CuAgIn$_{12}$Bi$_{2}$ (space group I4/mmm)
functional: GAM
remark: doubtful: the cell and its end members may not have kept one structure
ΔH$_{mix}$ relative to AgIn$_{6}$Bi (P4/mmm) and CuIn$_{6}$Bi (P4/mmm): -0.452 meV per atom